Simulation summary

Calculations on Zn2SnO4 (P4122) with Zr at 3.1×10²¹ cm⁻³ on 12.5% of Zn sites (periodic supercell, dopant charge state q = 0, site next to 4 O, undoped r2SCAN cell parameters, site point group 1, SOC not included) with LAK on r2SCAN geometries (remark: not checked against measurements; the host is distorted throughout the cell; another form is close in energy, and other methods may prefer it) yield a computed mean energy of the in-gap impurity band above the valence band maximum of 1.68 eV, a computed energy of the in-gap impurity band bottom with respect to the valence band edge of 1.19 eV, a computed upper limit of the impurity-induced band of gap states above the valence band maximum (VBM) of 1.89 eV, a fractional occupancy f of the in-gap impurity band of 100 %, a Zr site-projected character of the impurity band (IB) within the bandgap of 6 % and a weight of the in-gap impurity band on the neighbors of Zr of 8 %.
With r2SCAN meta-GGA, we obtain for MgZnO2:Sb (space group Pmc2₁) with Sb substituting 6.25% of Zn, [Sb_Zn] = 1.3×10²¹ cm⁻³ (ordered alloy host, neutral dopants in a periodic supercell, lattice fixed at undoped r2SCAN values, Cs site, without spin-orbit coupling) (remark: not checked against measurements; another form is close in energy, and other methods may prefer it) a computed mean energy of the in-gap impurity band above the valence band maximum of 0.88 eV, a computed energy of the in-gap impurity band bottom with respect to the valence band edge of 0.78 eV, a computed upper limit of the impurity-induced band of gap states above the valence band maximum (VBM) of 0.93 eV, a fractional occupancy f of the in-gap impurity band of 100 %, a Sb site-projected character of the impurity band (IB) within the bandgap of 19 % and a weight of the in-gap impurity band on the neighbors of Sb of 51 %.